With r²SCAN, we obtain for HfIr2Pt in No. 65 an a of 5.632 Å, a lattice constant b of 5.634 Å, a unit cell dimension c of 3.908 Å, a theoretical density of 20.30 g/cc, a ⟨dNN⟩ of 2.790 Å and a mean nearest-neighbour (NN) distance of hafnium for a coordination number of 12 of 2.799 Å.
Calculations on V8Au in No. 139 (-2% biaxial strain in the (001) plane) with HSE06 yield a volume of 13.2 Å³ per atom.